First-principles data

BaWN3 (#1) by at 0 K, PBEsol -> maximum clamped Pockels coefficient r^S 13.17 pm/V, maximum n³r (clamped) 391.7 pm/V, maximum clamped n³r/ε (ε along the applied field) 19.76 pm/V
Ba2LaTaO6 (#12) by at 0 K, the Pockels tensor -> maximum clamped Pockels coefficient r^S 0.00 pm/V, maximum clamped n³r/ε (ε along the applied field) 0.00 pm/V, n³r^S in the optimum orientation 0.0 pm/V
AgGaSiTe4 (#82) by at 0 K, r2SCAN+rVV10 -> maximum clamped Pockels coefficient r^S 6.66 pm/V, maximum n³r (clamped) 178.4 pm/V, maximum clamped electro-optic figure of merit n³r/ε (ε along the field) 16.33 pm/V
Ca3La(BO3)3 (#38) by at 0 K, PBEsol -> maximum clamped Pockels coefficient r^S 3.45 pm/V, maximum n³r (clamped) 19.2 pm/V, maximum clamped n³r/ε (ε along the applied field) 1.20 pm/V